With TASK on r2SCAN geometries, we obtain for R3m InGaZnO4 with 11.1% of the Ga atoms replaced by W (1.4×10²¹ cm⁻³) (ordered uncharged dopants of point symmetry m, crystal with separate gallium and zinc layers, r2SCAN-optimized lattice of the undoped material, spin-orbit effects ignored) (remark: the same calculation in HSE06 missed its lab check; another form is close in energy, and other methods may prefer it; the mass is rough, as the band is strongly mixed) an electron optical effective mass of 0.576 m_0 and an unscreened Drude plasma energy of 1.81 eV. With r2SCAN+rVV10, we obtain for a surface O atom (bonded to H and Al, and to Al of the adsorbate; 0.2 Å below the adsorbate-free surface's top heavy atom) beside intact adsorbed AlHMe2 on OH-terminated amorphous Al2O3 (7.2 OH nm⁻²) (0.90 nm⁻² coverage) (remark: one small patch, and a learned potential made the glass; the surface is metastable, as it has a lower form; a bond of the surface opens) a bond length d(O-H) of 0.96 Å, a bond length d(O-Al) of 1.82 Å and an O(surface)-Al(adsorbate) bond distance of 1.88 Å. With LC-ωPBE-D3(BJ)/SMD//B3LYP-D4 with no outer waters, we obtain for the aqueous conversion of [Ta(C2H4NO2)(OH)4] (distorted octahedral, singlet, ligand bound by 1 O on N and 1 carbonyl O, protonated at amide N) to [TaO(C2H4NO2)(OH)2(H2O)] (octahedral, singlet, ligand bound by 1 O on N and 1 carbonyl O, protonated at amide N) (balanced by liquid water; ligand, in any protonation state: acetohydroxamate) (remark: not checked against measurements) a standard ΔG at 25 °C of 6.3 kJ/mol. Calculations on gaseous CrO2Br (name: bromodioxochromium) with ωB97M-V//ωB97X-D3(BJ) (remark: not checked against measurements) yield a vertical electron affinity EA_v of 3.29 eV and an electron affinity (adiabatic) of 3.69 eV. Calculations on isopropoxodimethylaluminium adsorbed on a full inhibitor layer of butanethiol (bound by BuSH → C4H9S* + ½ H2; 5.7 per nm²) on Ru(0001) (clean surface) (in-plane cell area 1.57 nm², pressure of the gas 10 Pa) with transition-state theory on optB88-vdW//r2SCAN+rVV10 (remark: not checked against measurements; with estimated vibrations) yield a log10 of the equilibrium fractional coverage by the intact molecule at 250 °C, ignoring reactions of -8.7. Calculations on the reaction [C5HF6O2]* + Ru(EtCp)2 → EtCp* + [C5HF6O2]Ru(EtCp) (Ru(EtCp)2 = bis(ethylcyclopentadienyl)ruthenium) at a full inhibitor layer of hexafluoroacetylacetone (enol) (bound by Hhfac + NH2* → C5HO2F6* + NH3; 1.7 per nm²), less one molecule per cell, on a-Si3N4 surface bearing 4.3 NH2 groups and 4.3 NH groups per nm² (in-plane cell area 1.16 nm², pressure of the gas 10 Pa) with transition-state theory on rev-vdW-DF2//r2SCAN+rVV10 (remark: not checked against measurements; from a constrained structure, not a true saddle; its edge-sharing tetrahedra may be unusually reactive; one patch of a glass that a learned potential made; the slab has a lower form; with estimated vibrations) yield a decadic logarithm of the rate coefficient in s⁻¹ for reaction out of the adsorbed state at 250 °C of -40.7. With r2SCAN on r2SCAN+rVV10 geometries, we obtain for a surface Zn atom (bonded to 4 O; 1.6 Å below the adsorbate-free surface's top heavy atom) beside the adsorbed product of the step Ta(NMe2)5 → Ta(NMe2)4* + NMe2* on bare amorphous InGaZnO4 (coverage 0.86 per nm²) (remark: one small patch, and a learned potential made the glass; the product may have lower forms) a ground-state q_Bader(Zn) of 1.32 e and a Bader charge of Zn with the core hole (hole charge included) of 1.91 e. With DFT-r2SCAN, we obtain for missing O atom with 2 H atoms added, near the boundary of amorphous HfO2 on amorphous InGaZn4O7 (at a depth of 0.2 Å in amorphous HfO2 from interface 1) (remark: one site in one model; not checked against measurements) an energy released on binding 2 free H atoms at constant charge 0 of 5.70 eV. Calculations on the reaction O-H* + Mo(NtBu)2(NMe2)2 → O-Mo(NtBu)(NHtBu)(NMe2)2* (Mo(NtBu)2(NMe2)2 = bis(tert-butylimido)bis(dimethylamido)molybdenum) on amorphous SiO2 with 4.1 OH per nm² (1.45 nm² cell, gas at 10 Pa) with transition-state theory on rev-vdW-DF2//r2SCAN+rVV10 (remark: this method missed its lab check on sticking probabilities; a lower path may exist; one patch of a glass that a learned potential made; the adsorbed and transition states count from slightly different forms of the surface; the reference surface relaxed to a lower form; the slab has a lower form; with estimated vibrations) yield a decadic logarithm of the rate coefficient in s⁻¹ for reaction out of the adsorbed state at 250 °C of 8.5. With DFT-HSE06, we obtain for CuNi2Ti (Pmmn) (axes labelled so that a is shorter than b) (remark: not checked against measurements) a Fermi surface area (both spin channels included) of 25.6 Å⁻², an average Fermi velocity of 5.84 ×10⁵ m/s and a density of states at the Fermi level of 0.346 states/(eV atom). Calculations on the aqueous conversion of [Mg(HO2)(OH)(H2O)3] (trigonal bipyramidal, singlet, ligand bound by 1 O, protonated at O) to [Mg(H2O2)(OH)2(H2O)2] (trigonal bipyramidal, singlet, ligand bound by 1 OH, protonated at O and coordinated O) (balanced by liquid water; ligand, in any protonation state: peroxide) with ωB97M-V/SMD//B3LYP-D4 with no outer waters (remark: not checked against measurements) yield a standard ΔG at 25 °C of 3.3 kJ/mol. With r2SCAN+rVV10, we obtain for EtCOOH adsorbed on hydroxylated monoclinic HfO2(-111), with 2.3 terminal OH and 2.3 bridging OH per nm² (coverage 0.76 × 10¹⁴ cm⁻², molecular state) (remark: at best metastable, as a reacted form is lower in r2SCAN+rVV10) a deformation energy of the substrate of 0.49 eV, an adsorbate preparation energy of 0.53 eV, an adsorbate-surface interaction energy relative to the deformed fragments of -2.71 eV and a dispersion component of the adsorption energy from the nonlocal correlation functional of -0.33 eV. With transition-state theory on r2SCAN+rVV10 (no better than guessing on published processes), we obtain for the initial uptake of tetrakis(dimethylamido)hafnium after the inhibitor butyl(dimethylamino)dimethylsilane (100 Pa; a full layer wherever it stays) on bare Cu(111) versus amorphous SiO2 with 4.1 OH per nm² (precursor at 10 Pa) (remark: this method missed its lab check on sticking probabilities; first steps on ideal surfaces, not a film's selectivity; one patch of a glass that a learned potential made; the limits are for a further step that takes 1 s or no time; the slab has a lower form; this approach missed its lab check on selectivity; uptake on Cu(111) is rough; uptake on SiO2 is rough) a minimum log10 ratio of the uptake rate on Cu(111) to that on SiO2 at 150 °C of -3.6, a minimum log10 ratio of the uptake rate on Cu(111) to that on SiO2 at 250 °C of -2.9, an upper limit of the log10 uptake-rate ratio Cu(111)/SiO2 at 150 °C of -1.3 and an upper limit of the log10 uptake-rate ratio Cu(111)/SiO2 at 250 °C of -1.1. Calculations on the band of the wag of SiH2 bonded to Si (mixed with the wag of H bonded to two Si; one mode per cell) at the reacting site after the step Si2H6(g) → Si2H5* + H* (at the two atoms of one dimer (bare Si and bare Si)) on clean (2 × 1) Si(001) surface (simulation cell of 2.4 nm²) with rev-vdW-DF2 (remark: the product may have lower forms) yield an ω_harm of 788 cm^-1. Calculations on the reaction SiH2Cl2(g) → SiHCl2* + H* (dissociative adsorption; SiHCl2 goes to the Ge atom and H to the Si atom) at two bonded surface atoms (bare Si and bare Ge) on otherwise H-terminated Si(110) (surface supercell of 1.25 nm²) with transition-state theory on HSE06-D3(BJ)//r2SCAN+rVV10 with a CCSD(T) cluster correction (remark: r2SCAN+rVV10 missed its lab check on barriers) yield a log10 of the rate constant in s⁻¹ from the adsorbed state at 800 °C of 9.2 and a log10 of the rate constant in s⁻¹ from the adsorbed state at 1000 °C of 9.6. With optB88-vdW//rev-vdW-DF2, we obtain for the reaction SiHBr2* → SiHBr* + Br* on Si-terminated tetragonal WSi2(112) (remark: the same calculation in rev-vdW-DF2 missed its lab check; no saddle, as the path falls straight to the products) an energy barrier of the proposed pathway from the adsorbed reactant of 0.07 eV. With HSE06 (partly with r2SCAN force constants) + T-matrix and Boltzmann transport, we obtain for the point defect C_In in bixbyite In2O3 (C displaced from the C2 In site (C_i–V_In-like), q = +1, without phonon-carrier scattering, 1×10²⁰ defects/cm³) (remark: the same calculation in r2SCAN missed its lab check on dopants that give free carriers; the defect's scattering is probably a little low; rough, as an atom is too loosely held to be harmonic) a reduction in lattice thermal conductivity at 300 K of 32 % and an additional thermal resistivity at 300 K of 37 m K/kW. Calculations on HfCp(NMe2)3 adsorbed on bare Co(0001) (coverage 0.68 per nm², intact) with vdW-DF2 (remark: the same calculation in r2SCAN+rVV10 missed its lab check) yield a ΔE_ads (negative means binding) of -0.70 eV. With ωB97M-V//ωB97X-D3(BJ), we obtain for gaseous C2H3Cl4Si2 (SMILES Cl[Si]1(Cl)[CH][Si](Cl)(Cl)C1) (remark: not checked against measurements) an electron affinity (adiabatic) of 3.27 eV. With ωB97X-D3(BJ), we obtain for the gas-phase abstraction Co(tmeda)Cl2 + H → Co(CH3N(CH3)CH2CHN(CH3)CH3)Cl2 + H2 (tmeda: tetramethylethylenediamine) a newly formed H–H bond length in the second product of 0.76 Å and a Mayer bond order of the newly formed hydrogen–hydrogen bond in the second product of 1.00. Calculations on eta-AuSn4 (Ccce) (r2SCAN structure, axes c < a < b) with PBEsol + Boltzmann transport with a constant mean free path (remark: not checked against measurements) yield a transverse orbital magnetoresistance ratio averaged over three axes for field times mean free path of 100 T nm of 5.4 %, a transverse orbital magnetoresistance ratio averaged over three axes for field times mean free path of 1000 T nm of 98 %, a longitudinal orbital MR (three-axis average, field × mean free path = 100 T nm) of 2.4 % and a longitudinal orbital MR (three-axis average, field × mean free path = 1000 T nm) of 31 %. Calculations on an O atom (bonded to 2 In and 1 Zn; 3.38 Å from the defect) at interstitial H (charge -1; as a hydroxyl; nearest metals In at 2.5 Å, In at 2.6 Å, In at 2.6 Å, In at 2.7 Å and Zn at 3.4 Å) in In-Ga-Zn oxide (amorphous, 5:1:3 metal atomic ratio) with DFT-r2SCAN (remark: not checked against measurements; a learned potential made the glass; it may ionize in a larger cell; metals trap two of the electrons, and in HSE06 such forms are almost never as stable as charge +1; includes a lasting rearrangement of the glass; without the cell's charged background, about 0.2 eV higher per unit of positive charge; with the core hole its sign may differ) yield a ΔEB(O 1s, initial state) with respect to the pristine-film O average of -0.32 eV and an initial-state oxygen 1s core-electron binding energy minus that of the same atom without the defect of 0.53 eV. With TASK, we obtain for a Si dangling-bond defect with one Si-Ge and two Si-Si back bonds near the interface between nitrided SiO2 and (110)-oriented Si0.75Ge0.25 epitaxially strained to Si (1.0 Å from interface 2 on the Si0.75Ge0.25 side) (remark: one site in one model; shallow levels aren't counted) an equilibrium trap charge state with the Fermi level at Ev of Si0.75Ge0.25 of 0.00 e and a q(EF = E_CBM), Si0.75Ge0.25 of -1 e. Calculations on a free-standing 0.18 nm thick (111) film of Mo (Im-3m) ([10-1] transport, 2 ML slab, 300 K) with RPBE on rescaled r2SCAN geometries (remark: not checked against measurements; gapped, so only thermal carriers conduct and the value is very unsure) yield a ballistic conductance per unit width of 0.000 G₀/nm, a ballistic conductance per unit area of 0.000 ×10¹⁵ S/m², a ballistic conductance per area normalized to the bulk value of 0.000 and a conductivity ratio σ/σ_bulk assuming equal, constant relaxation times of 0.000. With harmonic transition-state theory on rev-vdW-DF2, we obtain for SiF2I* → SiF2* + I* on Ni/Si-terminated NiSi(111) (remark: this method missed its lab check on barriers) a log10 k_fwd (s⁻¹) at 200 °C of 10.6, a log10 k_fwd (s⁻¹) at 300 °C of 10.9, a log10 k_fwd (s⁻¹) at 400 °C of 11.2 and a log10 of the backward rate constant in site⁻¹ s⁻¹ at 300 °C and unit coverages of 6.5. Calculations on an ordered monolayer of the phosphonic acid C12H27O3P (R-PO(OH)2 → RPO3* + H2, R = dodecyl) on uncoated TiN(100) substrate (packing density 3.2 molecules/nm², 2 per supercell) with rev-vdW-DF2 yield a tail gauche bond count of 0 per cell, an average number of bonds formed with the substrate of 3 per molecule and an avg. bond length, adsorbate O to substrate Ti of 2.01 Å. Calculations on one H2 molecule in borophosphosilicate glass with three B and two P to 14 Si (modelled as Si28B6P4O75) (at one cell's bottleneck, in a ring of 5 Si, 3 B, 2 P and 10 O atoms, centred 1.93 Å from the nearest atom of the undisturbed glass, closest contact H to O 2.23 Å) with rev-vdW-DF2 on r2SCAN+rVV10 geometries (remark: not checked against measurements; the glass is a bond-switching model) yield an activation energy for permeation, from the gas phase to the top of the easiest path through the glass of 0.47 eV and a percolation barrier for diffusion through the glass, measured from the deepest site of 0.63 eV. With rev-vdW-DF2//r2SCAN+rVV10, we obtain for the reaction BuSH → SBu* + H* (by S-H scission; BuSH = butanethiol) on hydroxylated m-ZrO2(-111) with 4.5 bridging OH/nm² (supercell area of 1.33 nm²) (remark: not checked against measurements) a reaction energy before product desorption, relative to the separated reactants, with the surface annealed of -1.16 eV. With rev-vdW-DF2//r2SCAN+rVV10, we obtain for the reaction N(g) → N(surface) on N-adsorbed Al(111) (θ = 3.6 N/nm², initially adsorbate-free surface) (cell area 0.83 nm²) (remark: r2SCAN+rVV10 missed its lab check; a rebuilt layer, which a real surface needn't reach) an avg. reaction energy, zero to current coverage of -6.72 eV. With rev-vdW-DF2, we obtain for surface decomposition of PCH3* to CH3* + P* on the Al termination of θ-CuAl2(001) (remark: this method missed its lab check) an ETS − EIS, with the adsorbed reactant as initial state of 1.14 eV. With DFT-PBEsol, we obtain for an individual Ta atom on an uncovered TiC(100) substrate (before reaction with the surface) (remark: the same calculation in r2SCAN+rVV10 missed its lab check) an adsorption energy relative to the isolated gas-phase atom (positive = exothermic) of 6.36 eV. Calculations on interstitial Ag in amorphous Ta75Si25 (relaxed from the largest voids, site-averaged) with PBEsol on r2SCAN geometries (remark: not checked against measurements; a learned potential made the glass) yield a solution energy with respect to elemental bulk Ag of 2.16 eV.